According to r2SCAN+rVV10, K4Tl2S5 (space group P-1) has a band centre from the valence band top (filled shells, S 3p) of -1.25 eV.